Calculated properties

Within r2SCAN+rVV10, Zn2SiSe4 in I-42m, #121 is found to have a lowest E_f (antisite pair) of 1.53 eV.

a Hf2AuAl3(10-11) slab in R-3m, #166 was studied in r²SCAN, where its surface energy per unit area equals 1.79 J m⁻².

Within r²SCAN, a Ti2InN MAX phase(0001) slab is found to have a surface energy per unit area of 1.92 J m⁻².

Ga4GeSb2S in I-42m, #121 was studied in HSE, where its calculated minimum direct band gap equals 0.77 eV and its calculated band-gap energy (incl. SOC) equals 0.59 eV.

Within r²SCAN, Sc36Ru24Zn12C in Fmmm (no spin) is found to have a V/N of 17.0 Å³/atom.

Bi3SbS6 in P-1, #2 (non-spin-polarized) was studied in r2SCAN+rVV10, where its D_calc equals 5.97 g/cm3 and its cohesive energy E_c equals 3.28 eV atom⁻¹.

Sr16Al24O48Se3S in F-43m was studied in r²SCAN, where its net magnetization equals 0.00 μB/atom.

Within r2SCAN+U, zircon ScVO4 is found to have a formation energy per atom of -3.07 eV atom⁻¹.